- CoAl2 (space group Fm-3m): PBEsol electronic DOS in a window of about ±0.4 eV centered on the Fermi energy 0.595 states/eV per atom
- TiNb5W2Al4 (space group I4mm), shear strain of +3.6% between the [110] and [001] directions: r²SCAN electronic DOS in a window of about ±0.4 eV centered on the Fermi energy 0.674 states/eV per atom, strain energy 4.626 meV per atom, σ_shear 2.517 GPa
- ordered HfSi0.5Ge0.5 (space group Pmn21): HSE06 electronic DOS in a window of about ±0.4 eV centered on the Fermi energy 0.194 states/eV per atom, G_Hill 88.12 GPa, E_Hill 220.9 GPa, maximum phonon frequency at Γ (simulation cell) 357.2 1/cm, formation energy referenced to the Pnma phases of HfSi and HfGe 10.08 meV per atom, Poisson's ratio ν_H in the Hill approximation 0.254
- Cu3Au-type PtCu3: r²SCAN+D3(BJ)-ATM+SOC electronic DOS in a window of about ±0.4 eV centered on the Fermi energy 0.454 states/eV per atom
- W4V2CN5 (space group P3m1): HSE06 electronic DOS in a window of about ±0.4 eV centered on the Fermi energy 0.448 states/eV per atom
- ordered Ba0.25Ca0.75Al2 (space group P3m1): r²SCAN electronic DOS in a window of about ±0.4 eV centered on the Fermi energy 0.435 states/eV per atom
- CaRhSn (space group P4/nmm): PBEsol electronic DOS in a window of about ±0.4 eV centered on the Fermi energy 0.636 states/eV per atom, maximum phonon frequency at Γ (simulation cell) 211.7 1/cm
- YPdAuAg (space group F222): r²SCAN (remark: doubtful: it relaxed to a cell whose proportions differ from the given one's by over 8%) electronic DOS in a window of about ±0.4 eV centered on the Fermi energy 0.424 states/eV per atom
- TaAg2 (space group Cmcm): r²SCAN electronic DOS in a window of about ±0.4 eV centered on the Fermi energy 0.553 states/eV per atom, G_Hill 40.25 GPa, E_Hill 110.9 GPa, maximum phonon frequency at Γ (simulation cell) 181.1 1/cm, Poisson's ratio ν_H in the Hill approximation 0.377, v_L (polycrystal) 4.002 km s⁻¹
- Ta3TeS (space group Cmcm): rVV10 electronic DOS in a window of about ±0.4 eV centered on the Fermi energy 0.622 states/eV per atom, maximum phonon frequency at Γ (simulation cell) 277.4 1/cm, formation energy referenced to the I4/mmm phases of Ta3Te2 and Ta3S2 -12.56 meV per atom
- Ba2Sr2ZnAu (space group P-4m2): HISS electronic DOS in a window of about ±0.4 eV centered on the Fermi energy 1.085 states/eV per atom, maximum phonon frequency at Γ (simulation cell) 103.3 1/cm, formation energy referenced to the P4/mmm phases of Sr4ZnAu and Ba4ZnAu 2.436 meV per atom
- cobalt carbodiimide (space group R-3m): HSE06 (remark: doubtful: a missing or small moment may come from starting with too little spin, or none) electronic DOS in a window of about ±0.4 eV centered on the Fermi energy 0.332 states/eV per atom